Simulation summary

| Compound | Functional | Remark | Reaction energy at infinite separation of the adsorbed species [eV] |
|---|---|---|---|
| CHNH(a) → HCN(a) + H(a) on the Si-terminated (110) face of Mo5Si3 | rev-vdW-DF2 | not checked against measurements | 0.16 |